Computed values

When Y4AgSeS2 in P2/m is calculated with LDA, the density of states within about 0.4 eV of the Fermi level is 0.541 states/eV per atom.
When Ga3AlPSb3 in P3m1 is calculated with r2SCAN+SOC (remark: doubtful: the gap is so narrow that the bands may be crossed or inverted), the theoretical band gap is 0.04 eV.